Calculations on hexagonal copper scandium oxide (P-6m2) (at p = 5 GPa) with DFT (PBEsol) yield a calculated band gap of 0.00 eV. As measured, CuScO2 (phase not stated) at ambient pressure has an optical gap of 3.3 eV.